Computed values

Formula	Space group	Method	Enthalpy of formation [eV per atom]
SrPtCuIn5	Imm2	DFT (r2SCAN)	-0.44
Tl4Ni7P6O24	#8	r²SCAN+U	-1.94
IrNiFe4Si2	#115	DFT (r2SCAN)	-0.33
InRu2Sc	#123	DFT (r2SCAN)	-0.35
Sn2GaPd3	#63	DFT (r2SCAN)	-0.50
AlGaBa	#129	DFT (r2SCAN)	-0.46
VMg3K4F12	#229	r²SCAN+U	-3.46
AlGa2Ru3	#65	DFT (r2SCAN)	-0.46